transition-state theory on r2SCAN+rVV10 gives the reaction C7H18NSi* → CH2* + C6H16NSi* at a full inhibitor layer of (diethylamino)trimethylsilane (bound by SiMe3(NEt2) → SiC7H18N* + ½ H2; 1.9 per nm²) on bare Ru(0001) slab (1.57 nm² cell) (remark: this method missed its lab check on layers' densities and losses; with estimated vibrations) an Arrhenius activation energy for the forward reaction (250 °C) of 0.24 eV, a common logarithm of the preexponential factor (in s⁻¹) of the forward rate constant at 250 °C of 12.9, a lg(k_forward/s⁻¹) at 250 °C of 10.6 and a log10 of the forward turnover frequency in s⁻¹ at 250 °C, neglecting the reverse reaction of 10.6.